According to r2SCAN meta-GGA, a pair made of interstitial H and the O self-interstitial in monoclinic hafnium zirconium oxide (HfZrO4) (space group Pc) (atomically ordered alloy, global-minimum geometry for each charge state q) (remark: not checked against measurements) has a transition level ε(-1/-3) measured from the VBM of 3.37 eV, a pressure coefficient of the (-1/-3) transition level relative to the valence band maximum of 5 meV/GPa and a pressure coefficient of the energy separation from the (-1/-3) level up to the CBM of 8 meV/GPa.
According to DD-r2SCAN, a pair made of C at the O position and C at the O position in monoclinic Ga2O3 (charge-state-specific ground-state geometry) (remark: its two charges lie on unlike sites or axes; not checked against measurements) has a transition level ε(+1/-1) measured from the VBM of 3.68 eV, a pressure coefficient of the (+1/-1) transition level relative to the valence band maximum of 5 meV/GPa and a pressure coefficient of the energy separation from the (+1/-1) level up to the CBM of 40 meV/GPa.
According to dielectric-dependent range-separated hybrid r2SCAN, vanadium on Hf's site in free-standing monolayer 1T-HfSe2 (remark: such values missed their lab check) has a transition level ε(-1/-2) measured from the VBM of 1.61 eV, a transition level ε(-1/-2) measured down from the CBM of 0.44 eV and a defect level ε(-1/-2) with respect to the vacuum level of -4.88 eV.
At the HSEsol level, F at the O position in monoclinic HfO2 (charge-state-specific ground-state geometry) (remark: not checked against measurements) shows a transition level ε(0/-1) measured from the VBM of 5.62 eV, a pressure coefficient of the (0/-1) transition level relative to the valence band maximum of 22 meV/GPa and a pressure coefficient of the energy separation from the (0/-1) level up to the CBM of -10 meV/GPa.
According to PBEsol on r2SCAN geometries, Bi dissolved interstitially in a-SiCN:H with 39% H (cell average, taking the minimum-energy configuration from each cell) (remark: not checked against measurements; the glass is a bond-switching model; inside a band) has a transition level ε(+3/+2) measured from the VBM of -0.38 eV.
At the rev-vdW-DF2 level, F_Se in free-standing monolayer penta-PdSe2 (remark: such values missed their lab check) shows a transition level ε(+1/0) measured from the VBM of -0.38 eV, a transition level ε(+1/0) measured down from the CBM of 1.77 eV, a defect level ε(+1/0) with respect to the vacuum level of -5.98 eV, a transition level ε(0/-1) measured from the VBM of 1.12 eV, a transition level ε(0/-1) measured down from the CBM of 0.27 eV and a defect level ε(0/-1) with respect to the vacuum level of -4.47 eV.
At the HSE06 hybrid DFT level, As at the O position in alpha-quartz SiO2 (remark: the host's gap may be too narrow; not checked against measurements) shows a transition level ε(0/-1) measured from the VBM of 5.15 eV and a transition level ε(0/-1) measured down from the CBM of 2.67 eV.
According to DD-RSH-CAM, Re at the Si position in zinc-blende GeSi (remark: spin-orbit coupling matters here, and is left out; less sure for a partly filled d or f shell) has a transition level ε(0/-1) measured from the VBM of 0.38 eV and a transition level ε(0/-1) measured down from the CBM of 0.63 eV.
According to DD-r2SCAN, a pair made of O at the C position and interstitial H in β-SiC (charge-state-specific ground-state geometry) (remark: the pair may not be bound; not checked against measurements) has a transition level ε(+3/+1) measured from the VBM of 0.50 eV, a pressure coefficient of the (+3/+1) transition level relative to the valence band maximum of 8 meV/GPa and a pressure coefficient of the energy separation from the (+3/+1) level up to the CBM of -10 meV/GPa.
At the rev-vdW-DF2 level, free-standing GaSe monolayer with an F adatom (remark: the same atoms are lower as another defect; its spin or shape changed in this method; such values missed their lab check) shows a transition level ε(0/-1) measured from the VBM of 1.03 eV, a transition level ε(0/-1) measured down from the CBM of 0.83 eV and a defect level ε(0/-1) with respect to the vacuum level of -4.99 eV.
According to r2SCAN+rVV10, free-standing Janus WSSe ML (2H) containing Nb at one W site (remark: such values missed their lab check) has a transition level ε(0/-1) measured from the VBM of 0.50 eV, a transition level ε(0/-1) measured down from the CBM of 1.35 eV and a defect level ε(0/-1) with respect to the vacuum level of -5.17 eV.
According to r2SCAN with HSE06 band edges, Cr at the Sc position in cubic Sc2O3 (space group Ia-3) (8a site, CN = 6 (O), d_avg = 2.12 Å) (remark: less sure for a partly filled d or f shell; the carriers may be the host's own; a charge may not be stable; the host's gap may be too narrow; this method missed its lab check) has a transition level ε(+3/+2) measured from the VBM of 0.48 eV and a transition level ε(+3/+2) measured down from the CBM of 5.21 eV.